First-principles data

compound, space group, case, method, remark, result
"InGaZnO₄ (amorphous, low density, 5.53 g/cm³)", -, "O atom (bonded to 1 In and 2 Zn; 3.53 Å from the defect) at an O vacancy (charge 0; the missing O was bonded to 1 Ga and 3 Zn; nearest metals Zn at 1.7 Å, Ga at 1.8 Å, Zn at 2.2 Å, Zn at 3.3 Å and Zn at 3.5 Å)", r2SCAN, such values missed their lab check; a learned potential made the glass, ¹⁷O C_Q 3.66 MHz; EFG asymmetry parameter η 0.43
CO on an a-SiO₂ surface with an OH density of 4.1 nm⁻², -, "molecular adsorption, coverage 0.69 nm⁻²", rev-vdW-DF2//r²SCAN+rVV10, "the same calculation in r2SCAN+rVV10 missed its lab check; one small patch, and a learned potential made the glass; the surface is metastable, as it has a lower form", ΔE_ads (negative means binding) -0.31 eV
Re at the coincidence-site interface formed by Mo(110) and 3C-SiC(111) with Si termination, -, "substituting for Mo 3.1 Å from the interface plane, one solute atom per 0.84 nm², matched at 6:5 surface cells, rotated by 19.5°, SiC strained by 2.3% and 0.2%", r2SCAN, "not checked against measurements; an idealized interface, with no sites tried inside the SiC", "ΔE_seg (bulk Mo substitutional reference, negative = exothermic segregation) -0.18 eV"
"mono-H-terminated Si(111), one H per top-layer Si", -, "etch step (*Si)SiH2(OH) → *Si(OH) + SiH2(g) (SiH2 leaving), simulation cell with a 1.15 nm² cross-section parallel to the surface", rev-vdW-DF2//r²SCAN+rVV10, r2SCAN+rVV10 missed its lab check on desorption; a structure isn't fully relaxed, ΔE_rxn (to separated products) 2.84 eV
"NH₂/NH-terminated amorphous Si₃N₄ (4.3 NH₂/nm², 4.3 NH/nm²)", -, "tricarbonyl(cycloheptatriene)molybdenum adsorbed on a full inhibitor layer of acetylacetone (enol) (bound by Hacac + NH2* → C5H7O2* + NH3; 3.4 per nm²), cell footprint 1.16 nm²", optB88-vdW//r²SCAN+rVV10, not checked against measurements; one patch of a glass that a learned potential made; the slab has a lower form, molecular ΔE_ads (negative for binding) -0.81 eV
cubic CoSi, P2₁3, "unsupported 0.88-nm-thick nanosheet with (100) faces, made, 16-atomic-layer slab, Co/Si termination on both sides, each cleaved 0.87 Å above the next Co/Si layer, in-plane current along the less conductive <100> direction at 300 K", PBEsol on rescaled r²SCAN geometries, not checked against measurements; functionals differ widely on its moments, conductance per unit width in the ballistic limit (Fermi energy shifted by -0.2 eV) 3.86 G₀/nm; conductance per unit width in the ballistic limit (Fermi energy shifted by -0.1 eV) 3.95 G₀/nm; conductance per unit width in the ballistic limit (Fermi energy shifted by +0.1 eV) 4.87 G₀/nm; conductance per unit width in the ballistic limit (Fermi energy shifted by +0.2 eV) 4.02 G₀/nm
MoO(OH)I₂(ads) → MoOI₂(ads) + OH(ads) on Mo(110), -, -, harmonic transition-state theory on r²SCAN+rVV10//rev-vdW-DF2, the same calculation in rev-vdW-DF2 missed its lab check on barriers; further bonds break past the saddle, "log10 of the rate constant of the forward reaction in s⁻¹ at 200 °C 7.8; log10 of the rate constant of the forward reaction in s⁻¹ at 300 °C 8.7; log10 of the rate constant of the forward reaction in s⁻¹ at 400 °C 9.3; log10 of the reverse rate constant in s⁻¹ at 300 °C, per site at unit coverages 6.3"
amorphous oxide with a metal composition of In:Ga:Zn = 1:2:1, -, "Ga atom (with a share of the trapped electrons; neighbours O at 1.85, 1.88 and 1.95 Å; nearest metal In at 2.53 Å; 1.6 Å from the defect) at an O vacancy holding one H (charge -1; as H on metal; the missing O was bonded to 1 In, 2 Ga and 1 Zn; nearest metals Ga at 1.6 Å, In at 1.8 Å, Ga at 2.1 Å, Zn at 2.6 Å and Zn at 3.6 Å)", HSE06 ΔSCF on r²SCAN geometries, "not checked against measurements; a learned potential made the glass; metals trap two of the electrons, and in HSE06 such forms are almost never as stable as charge +1; without the cell's charged background, about 0.2 eV higher per unit of positive charge", Ga 2p core-level shift (CLS) from the mean Ga binding energy in the pristine film -1.00 eV
orthorhombic NiSi, Pmmn, a < b setting, PBEsol + Boltzmann transport, the same calculation in r2SCAN missed its lab check, "electrical resistivity due to phonon scattering at 373 K, current along a 14.8 μΩ cm; electrical resistivity due to phonon scattering at 373 K, current along b 14.3 μΩ cm; ρc(373 K), phonon-limited 9.00 μΩ cm; direction-averaged phonon-limited resistivity at 373 K 12.1 μΩ cm"
amorphous ZrSiO4, -, "reaction Zr-O + H2O → Zr-OH + H-O of one molecule with one Zr-O bond, lowest found in a search over such bonds", PBE0-D3(BJ) on r²SCAN+rVV10 geometries, the same calculation in r2SCAN+rVV10 missed its lab check on reaction energies; a learned potential made the glass; the search is unsure in glasses with a metal; the attacked bond doesn't fully break, "energy of reaction from the separated gas molecule and glass, negative when energetically favored -1.47 eV"
gaseous MoO2(OMe)⁻, -, "singlet, anion of: methoxodioxomolybdenum", r²SCAN-D4//ωB97X-D3(BJ), -, relative electronic energy of the triplet (singlet = 0) 0.15 eV
*CH₃CHC(O)CHCCHCHCH + *O → *CH₃CHC(O)CHCCHCHC + *OH on Ru(0001), -, -, RPBE//rev-vdW-DF2, not checked against measurements, energy of reaction with all species adsorbed separately 0.41 eV
amorphous ternary oxide containing indium and gallium in a mole ratio of 1 to 1, -, "Ga atom (bonded to 4 O; 3.58 Å from the defect) at an O vacancy holding one H (charge +1; as H on metal; the missing O was bonded to 1 In and 2 Ga; nearest metals Ga at 1.7 Å, In at 2.2 Å, Ga at 2.8 Å, In at 3.4 Å and Ga at 3.6 Å)", r2SCAN, such values missed their lab check; a learned potential made the glass; includes a lasting rearrangement of the glass, ⁷¹Ga QCC (C_Q) -13.9 MHz; EFG asymmetry parameter η 0.86
an isolated pair of neutral As and Ru atoms, -, "lowest electronic state found, spin-unrestricted", scalar-relativistic r²SCAN, -, S² expectation value at an internuclear distance of 0.3 Å 1.19; S² expectation value at an internuclear distance of 0.35 Å 0.76; S² expectation value at an internuclear distance of 0.4 Å 0.76; S² expectation value at an internuclear distance of 0.45 Å 0.76; S² expectation value at an internuclear distance of 0.5 Å 3.75; S² expectation value at an internuclear distance of 0.6 Å 0.76
potassium–rhenium neutral-atom pair in isolation, -, "lowest state found, impact parameter b = 0, vs. Ecm", scalar-relativistic r²SCAN, "not checked against measurements; lacks spin-orbit coupling, which matters here", closest-approach distance at 1 eV 2.252 angstrom; closest-approach distance at 3 eV 1.974 angstrom; closest-approach distance at 10 eV 1.633 angstrom; closest-approach distance at 30 eV 1.369 angstrom; closest-approach distance at 100 eV 1.079 angstrom
zinc blende GaAs, -, "Hᵢ–V_Ga center, charge -1, spin 1/2, about Cs symmetry, nucleus: As with 4 Ga at 2.45 to 2.47 Å, 4.14 Å from the atom with the most spin, mean of 2 alike", PBEsol on HSE06 geometries, probably depends on the cell's size, Voronoi atomic spin population ρ 0.024 electrons
bare RuAl(110), -, "surface Ru atom (bonded to 6 Al and 4 Ru, and to C of the adsorbate; 0.1 Å above the adsorbate-free surface's top heavy atom; one of 2 alike) beside reacted Co(CO)3(NO) (split into C2CoNO3 (on Al and Ru) and CO (on Ru)), coverage 1.00 per nm²", r²SCAN+rVV10, other products may be lower, shortest Ru–Al bond length 2.59 angstrom; d_max(Ru–Al) 2.70 angstrom; Ru-Ru bond length (min) 2.90 angstrom; d_max(Ru–Ru) 3.05 angstrom; Ru–C(ads) bond length 1.97 angstrom
amorphous In-Ga-Zn oxide (In:Ga:Zn = 3:1:1), -, "In atom (bonded to 5 O; 3.37 Å from the defect) at an O vacancy (charge +2; the missing O was bonded to 2 In and 2 Zn; nearest metals In at 2.0 Å, Zn at 2.3 Å, Zn at 2.3 Å, In at 3.0 Å and Zn at 3.4 Å)", LAK on r²SCAN geometries, "such values missed their lab check, which had only other elements; a learned potential made the glass; includes a lasting rearrangement of the glass; the sign means little, as η is near 1", ¹¹⁵In quadrupolar coupling constant C_Q -136 MHz
amorphous HfO2 with 6.7 OH per nm², -, "reaction [C6H13S]* + HfCl4 → Cl* + [C6H13S]HfCl3 at a full inhibitor layer of hexanethiol (bound by HexSH + OH* → C6H13S* + H2O; 4.2 per nm²), 1.19 nm² cell, gas at 10 Pa", transition-state theory on rev-vdW-DF2//r²SCAN+rVV10, "not checked against measurements; from a constrained structure, not a true saddle; in the adsorbed product the ligand only bridges to the surface; one patch of a glass that a learned potential made; other bonds change too; the separated products may be too high; the top may be a constrained point on the way into the layer; with estimated vibrations", "log10 of net reaction events per site per second at 150 °C, disregarding competing reactions -5.3; log10 of net reaction events per site per second at 250 °C, disregarding competing reactions -4.6; log10 of net reaction events per site per second at 350 °C, disregarding competing reactions -4.0"
amorphous ternary oxide containing indium and zinc in a mole ratio of 1 to 1, -, "O atom (bonded to 2 In and 2 Zn; 3.78 Å from the defect) at an O vacancy (charge +2; the missing O was bonded to 1 In and 3 Zn; nearest metals Zn at 2.0 Å, Zn at 2.2 Å, Zn at 2.5 Å, In at 2.6 Å and Zn at 3.4 Å)", r2SCAN, "not checked against measurements; a learned potential made the glass; without the cell's charged background, about 0.2 eV higher per unit of positive charge; with the core hole its sign may differ", "ΔEB(O 1s, initial state) with respect to the pristine-film O average -0.12 eV; ΔEB(O 1s, initial state) with respect to the same site in the defect-free cell -0.07 eV"
fcc Rh Σ7 (321)[1̄11] symmetrical tilt boundary containing P, -, one impurity atom per 0.81 nm², r2SCAN, only its sign was checked against measurements; the host has moments that may be an artifact, "change in Griffith work of interfacial separation per solute atom (Rice-Wang, negative if embrittling), solute kept at the site where cleavage finds it -0.86 eV; ΔW_sep per unit area, no solute redistribution after cleavage -0.17 J/m²"
amorphous TiO₂ with 4.1×10¹⁴ OH/cm², -, "HfCl4 adsorbed on a full inhibitor layer of butylphosphonic acid (bound by BuPO3H2 + OH* → PC4H10O3* + H2O; 3.4 per nm²), cell footprint 1.46 nm²", rev-vdW-DF2//r²SCAN+rVV10, not checked against measurements; one patch of a glass that a learned potential made, molecular ΔE_ads (negative for binding) -1.29 eV
conversion of Si(OCH₃)(OSiH₃)₃ and H₂O to Si(OH)(OCH₃)(OSiH₃)₂ and SiH₃(OH) in an aqueous medium, -, "non-ionized species at 1 mol·L⁻¹ in pure water, solvent not modeled explicitly", LC-ωPBE-D3(BJ)/SMD//B3LYP-D4, checked against only a few measurements, free energy of reaction ΔGr (T = 25 °C) 8.7 kJ mol⁻¹
gaseous Mn(MeCp)(CO)3, -, name: tricarbonyl(methylcyclopentadienyl)manganese, B2GP-PLYP-D3(BJ)//ωB97X-D3(BJ), not checked against measurements; the double hybrid and the other functionals disagree, vertical ionisation energy (VIE) 8.64 eV
surface reaction cyclo[C(O)CH₂CH₂CHCHCH₂CH₂CH](ads) → cyclo[C(O)CH₂CHCHCHCH₂CH₂CH](ads) + H(ads) on Cu(111), -, -, r²SCAN+rVV10//rev-vdW-DF2, the same calculation in rev-vdW-DF2 missed its lab check, activation energy from the adsorbed reactant 0.79 eV
bixbyite In₂O₃, -, "point defect Na_In, charge -1, spin 1/2, on the In site with 6 O at a mean 2.18 Å, about C1 symmetry, nucleus: O with 4 In at 2.13 to 2.25 Å, 2.69 Å from the atom with the most spin", HSE06, this charge is never the stable one, oxygen-17 hyperfine interaction tensor eigenvalue closest to zero 5.30 MHz; ¹⁷O principal hyperfine coupling constant (middle by magnitude) 5.77 MHz; oxygen-17 hyperfine interaction tensor eigenvalue farthest from zero -27.2 MHz; A_iso^core(¹⁷O) 9.13 MHz
monoclinic ZrO₂, P2₁/c, "point defect Cl_O, charge 0, spin 1/2, on the O site with 3 Zr at a mean 2.09 Å, about C1 symmetry, nucleus: Zr with 7 O at 2.06 to 2.30 Å, 3.3 Å from the atom with the most spin", r²SCAN on HSE06 geometries, "hardly checked against measurements for such a metal; much of the isotropic part may be the PAW potential's error; the isotropic part is numerically unsure by about 3 MHz; the orbital term is left out, and may be large; the isotropic part lacks core polarization; in a test radical the isotropic part was over 25% off the all-electron value", ⁹¹Zr isotropic hyperfine coupling constant 4.98 MHz
boron–palladium neutral-atom pair in isolation, -, "screened-to-unscreened ratio of the internuclear potential, for the lowest state found", scalar-relativistic r²SCAN, not checked against measurements, screening function φ(0.125 Å) 0.397; screening function φ(0.15 Å) 0.345; screening function φ(0.2 Å) 0.272; screening function φ(0.25 Å) 0.217; screening function φ(0.3 Å) 0.171; screening function φ(0.35 Å) 0.136
wurtzite-structure Al₀.₆₇Sc₀.₃₃N with 25% of its cation sites occupied by Ga, -, "zero stress, one Al₂₀Sc₁₆Ga₁₂N₄₈ special quasirandom structure (SQS)", r2SCAN, -, static dielectric constant perpendicular to c at fixed strain 9.94; static relative permittivity εr along c at constant strain 12.97
*Ir(CH₂CHCH₂)₃ + *H → *Ir(CH₂CHCH₂)₂ + *CH₃CHCH₂ on Ir(111), -, -, optB88-vdW//rev-vdW-DF2, "the same calculation in rev-vdW-DF2 missed its lab check; only an estimate, as no saddle converged", reaction barrier referenced to the separately adsorbed reactants 0.88 eV
gaseous TaOF, -, name: fluorooxotantalum, r²SCAN-D4//ωB97X-D3(BJ), not checked against measurements; lacks the spin-orbit correction, vertical electron detachment energy of the anion 1.63 eV
4-layer stack of GaSe in AbbA BccB AbbA BccB stacking, -, "atomic planes listed from the bottom, A/B/C for anions and a/b/c for cations", optB86b-vdW, not checked against measurements, absolute VBM position (referenced to the vacuum above) -5.405 eV; conduction band minimum relative to the top vacuum level -4.296 eV